PBEsol ΔSCF on r²SCAN+rVV10 geometries run on clean C54 TiSi2(001) surface, F atom (bonded to C) of intact adsorbed CF, adsorbate coverage of 0.64 per nm² (remark: not checked against measurements; the thin slab distorts; the surface is metastable, as it has a lower form; at best metastable, as a reacted form is lower) finished: F 1s binding energy shift relative to F bonded to H in gas-phase HF (work function of the adsorbate-free surface added) = -4.96 eV
r²SCAN on r²SCAN+rVV10 geometries run on clean (100) surface of germanium with p(2×2) ordering of buckled dimers, C atom (bonded to 2 O and C, and to Ge of the surface) of intact adsorbed CF3COOH, adsorbate coverage of 0.78 per nm² finished: initial-state Bader charge of C (no core hole) = 0.95 e, Bader charge on C in the core-hole state, including the charge of the hole = 0.00 e, core-hole-induced increase in the adsorbate's Bader electron count (overestimates CT) = 0.58
harmonic transition-state theory on rev-vdW-DF2 run on adsorbed H2O2 → adsorbed OOH + adsorbed H on Ir(111) bearing 2.5 Me-amd ligands per nm², 1.61 nm² cell, Me-amd: N,N'-dimethylacetamidinate (remark: this method missed its lab check on clean surfaces' barriers; an adsorbed state may be short-lived) finished: base-10 logarithm of the per-site reverse rate constant in s⁻¹ at 300 °C and unit coverages = 8.7
DFT (r2SCAN) run on single O atom inserted into amorphous TiB2, in one cell, at the highest saddle of the easiest endless path, with nearby atoms B 1.45, Ti 1.95, Ti 2.06, Ti 2.43 Å away (remark: a learned potential made the glass) finished: imaginary wavenumber of O with the host held fixed, lowest of its three modes = 265 cm-1, vibrational wavenumber of O in the frozen host (intermediate of three modes) = 428 cm-1, highest of the three O vibrational frequencies with host atoms fixed = 723 cm-1
DD-PBE0 on HSE06 geometries run on rutile TiO2 (P42/mnm), Ir on Ti's site, charge +3, spin 1, about D2h symmetry, nucleus: O with 3 Ti at 1.93 to 2.01 Å, 3.5 Å from the atom with the most spin, mean of 4 alike (remark: the ground state is unsure) finished: ¹⁷O isotropic hyperfine coupling constant = -0.61 MHz, ¹⁷O anisotropic hfi parameter (A∥ − a)/2 = -1.16 MHz, net spin within the atom's Voronoi cell = 0.013 electrons
rev-vdW-DF2//r²SCAN+rVV10 run on sixfold-coordinated site on ScF3(100), reaction Sc(py)* + 3 F* → Sc vacancy + ScF3(py)(g) (py = pyridine) at a top Sc atom (originally bonded to 6 F), lateral cell area of 1.62 nm² (remark: not checked against measurements; a state may be metastable; includes a rearrangement of the surface; the vacancy's form may be peculiar to r2SCAN+rVV10) finished: etch product desorption energy = 4.03 eV
r²SCAN with a full core hole run on indium gallium oxide (amorphous, 3 In per 1 Ga), O atom (neighbours Ga at 1.89 Å (which has 4 O), Ga at 1.97 Å (4 O), In at 2.23 Å (6 O), In at 2.43 Å (5 O); 3.97 Å from the defect) at an O vacancy (charge +2; the missing O was bonded to 2 In and 2 Ga; nearest metals Ga at 2.0 Å, Ga at 2.1 Å, In at 2.6 Å, In at 2.7 Å and In at 3.6 Å) (remark: such values missed their lab check; a learned potential made the glass) finished: chemical shift of the O K absorption edge onset vs. the same atom with the defect absent = 0.27 eV, centre-of-gravity shift of the O K-edge absorption spectrum with respect to the same atom in the defect-free cell = -0.21 eV
PBEsol on r²SCAN geometries run on niobium (Im-3m, cubic), substitutional Ca (remark: not checked against measurements) finished: E_sol(Ca) vs. bulk Ca = 2.61 eV